formula  symmetry  system  method  remark  result  expt.
Na2TaNbO6  R3  neutral Ta interstitial, 40-atom cell  GGA-PBE  -  max. displacement of host atoms 3.256 Å  -
ordered Sn0.75Si0.25  No. 42  -  GGA-PBEsol  -  calculated energy gap 0.00 eV  -
rocksalt TaC  -  (001)-oriented surface, 6.7 Å thick  GGA-PBEsol  -  density of electronic states g(E) within roughly 0.2 eV on either side of the Fermi level 0.333 states/eV per atom  -
SiC  No. 119  N dopant on a C site (NC), (001)-oriented, in-plane biaxial strain of +1%, 1 of 16 sites doped  SevenNet-0 (machine-learned potential)  -  substitution energy E_sub -1.51 eV  -
ordered Ga0.75Al0.25Sb0.5As0.5  No. 115  Zn dopant on an Al site (ZnAl), 1 in every 4 substituted  GGA-PBEsol  -  lattice parameter a 4.161 Å; c lattice constant 11.88 Å; ⟨d⟩ from the doped site to its 4 NNs 2.577 Å; atomic volume change ΔΩ/Ω_0 -0.562 %  -
ordered Ta0.5Nb0.5Al3  No. 12  (010)-oriented surface, 5.8 Å thick  GGA-PBE  -  work function φ 4.38 eV  -
diamond cubic Si  -  -  HSE  -  calculated energy gap 1.17 eV  band gap 1.12 eV (adamantine, 300 K)
SnZnO3  No. 12  -  GGA-PBE  -  bulk elastic modulus 73 GPa  -
ordered Hf0.5Ti0.5Se2  No. 164  neutral Ti vacancy (VTi), supercell size: 24 atoms, reference: pure elements  PET-OMAD-S (machine-learned potential)  doubtful: it includes the strain energy of another functional's geometry  energy of formation 6.04 eV  -
Al6Co  No. 139  (100)-oriented surface, 7.0 Å thick  optB88-vdW  -  work function φ 3.82 eV  -
MoSSe  Cm  sheet, 2 layers  PBE+D3(BJ)  -  cleaving energy 0.58 J m⁻²  -
Ga3AlAs4  Pm  neutral Al-on-As antisite (site 6 of 8), 32-atom cell, from the pure elements  GGA-PBEsol  doubtful  energy of formation 2.71 eV  -
ordered Ga0.5Al0.5Sb  No. 160  (11-20)-oriented surface, 8.6 Å thick  GGA-PBE  doubtful: it includes the strain energy of another functional's geometry  surface energy per unit area 0.51 J m⁻²  -
Al2O3  R3m  (11-20) surface, 9.0 Å film  GGA-PBEsol  -  surface energy per unit area 1.63 J m⁻²  Al2O3 (phase not stated): mean surface energy 0.9 J/m²
cubic Ag2O  No. 224  (111)-oriented surface, 5.6 Å thick  PBE+D3(BJ)  -  electron affinity 4.56 eV  -
SnGe3Si8  No. 156  neutral Si vacancy (VSi) (site 3 of 8), supercell size: 36 atoms, reference: pure elements  PET-OMat-S (machine-learned potential)  -  energy of formation 1.28 eV  -